formula	symmetry	theory	result
BaIr4In6	I-42m	r2SCAN	average net Bader charge per Ba atom 1.21 e; average net Bader charge per Ir atom -1.08 e; average net Bader charge per In atom 0.52 e
monoclinic double perovskite MnSr₂TeO₆	-	r2SCAN+U	incompressibility 134 GPa
orthorhombic CrV₅	Cmmm	r2SCAN	absorption cross section per particle volume (C_abs/V) for a small sphere immersed in water, 400 to 700 nm 10 μm²/μm³; absorption cross section per particle volume (C_abs/V) for a small sphere immersed in water, 700 to 1350 nm 5.3 μm²/μm³
tetragonal AlFe₂Ge	P4/mmm	r2SCAN	reflectivity for light of wavelength 450 nm 45 %; reflectivity for light of wavelength 550 nm 44 %; reflectivity for light of wavelength 633 nm 49 %; reflectivity for light of wavelength 650 nm 49 %